Calculated properties

## Bi3SbO8 (P-1)
r2SCAN results
V/N: 14 A^3/atom

## TaB2 (R-3m)
r2SCAN results
mass density: 10.71 g/cm3
mean nearest-neighbour distance: 1.999 angstrom
a-axis length: 3.012 angstrom
c-axis length: 11.99 angstrom
mean bond length between the Ta site and its 8 nearest neighbours: 2.395 angstrom
experimental value: TaB2 (P6/mmm): density 12.58 g/cm³

## triclinic SnKSe₃ (P1̄, No. 2)
LDA results
effective mass of electrons: 0.43 m0

## cubic HgMg₃Te₄ (P4̄3m, No. 215)
AM05 results
lowest q = 0 optical phonon frequency ν_opt (minus sign if imaginary): 31.39 cm⁻¹

## tetragonal Ag₂KPSe₄ (I4̄2m, No. 121)
HSEsol results
V/N: 25 A^3/atom

## cubic Al₄NbZr (F4̄3m, No. 216)
SCAN results
ΔHf: -0.5 eV atom⁻¹

## rhombohedral CuBa₂O₂F (R3̄m, No. 166)
r2SCAN results
V/N: 22 A^3/atom

## orthorhombic Pb₄CaS₅ (Immm, No. 71)
r2SCAN+rVV10 results
effective mass of electrons: 0.28 m0